{"compound": "the reaction Al(acac)* → Al* + acac* on Ir(111)", "system": "acac: acetylacetonate", "method": "optB88-vdW//rev-vdW-DF2", "remark": "the same calculation in rev-vdW-DF2 missed its lab check; DFT didn't follow the whole path", "E_TS − E_IS, with the adsorbed reactant as initial state [eV]": 2.15}
{"compound": "reaction Ti(N(CH3)2)2(NH2)Cl2* → Ti(N(CH3)2)2Cl2* + NH2* on N/Ti-terminated TiN(100)", "method": "r²SCAN+rVV10//rev-vdW-DF2", "remark": "the same calculation in rev-vdW-DF2 missed its lab check", "E_TS − E_IS, with the adsorbed reactant as initial state [eV]": 1.24}
{"compound": "CH3C(CH)CH(ads) → CH3CCH(ads) + CH(ads) on Mo(321)", "method": "rev-vdW-DF2", "remark": "this method missed its lab check", "E_TS − E_IS, with the adsorbed reactant as initial state [eV]": 0.78}
{"compound": "the reaction BN* → B* + N* on Ni-terminated δ-Ni2Si(100) (axes b < a < c)", "method": "optB88-vdW//rev-vdW-DF2", "remark": "the same calculation in rev-vdW-DF2 missed its lab check; the saddle has no imaginary mode on a rigid slab; the surface itself rearranges", "E_TS − E_IS, with the adsorbed reactant as initial state [eV]": 1.78}
{"compound": "reaction Ti(CH3CH(CH2)CH3)(N(CH3)2)2Cl* → Ti(CH3C(CH2)CH3)(N(CH3)2)2Cl* + H* on Al-terminated Al3Ti(110)", "method": "rev-vdW-DF2", "remark": "this method missed its lab check; further bonds break past the saddle", "E_TS − E_IS, with the adsorbed reactant as initial state [eV]": 1.13}
{"compound": "reaction Ru(dmbd)(CO)3* → Ru(CH3C(CH2)C(CH2)CH2)(CO)3* + H* on Ru/Si-terminated CsCl-type RuSi(110)", "system": "dmbd: 2,3-dimethylbutadiene", "method": "RPBE//rev-vdW-DF2", "remark": "the reactant is unbound in this method, so this means little", "E_TS − E_IS, with the adsorbed reactant as initial state [eV]": 1.14}
{"compound": "NiI* → Ni* + I* on Ni(111)", "method": "RPBE//rev-vdW-DF2", "E_TS − E_IS, with the adsorbed reactant as initial state [eV]": 0.16}
{"compound": "reaction Ir(Me-amd)(CO)2* → Ir(Me-amd)(CO)* + CO* on Al/Ir-terminated IrAl(110)", "system": "Me-amd: N,N'-dimethylacetamidinate", "method": "r²SCAN+rVV10//rev-vdW-DF2", "remark": "the same calculation in rev-vdW-DF2 missed its lab check", "E_TS − E_IS, with the adsorbed reactant as initial state [eV]": 0.37, "saddle-point energy with respect to the gaseous reactant [eV]": -3.11}